Task: estimate the r²SCAN+rVV10 result for a neutral Se atom on Ge's site in H-covered Ge(111) (1.25 nm² cell) (remark: this method missed its lab check; includes a rearrangement of the surface).
Answer: segregation energy from the eighth atomic layer to the second atomic layer (negative if favourable) -0.58 eV and segregation energy from the eighth atomic layer to the third atomic layer (negative if favourable) 0.04 eV